Ga8As5N3 (space group I4/mmm) was studied in PET-OMat-S (machine-learned potential) (remark: doubtful: the cell and its end members may not have kept one structure), where its energy of mixing from GaN and GaAs in the Fm-3m structure equals 372.2 meV/atom.

Ga₈AsN₇ (space group No. 225) was studied in PBEsol (remark: doubtful: the cell and its end members may not have kept one structure), where its energy of mixing from GaN and GaAs in the Fm-3m structure equals 270.8 meV/atom.